Crystal & Space group & System & Theory & Vacuum work function [eV] \\
\hline
TaHfSe$_{4}$ & #12 & free-standing 2D crystal, thickness of 2 layers & LDA & 4.97 \\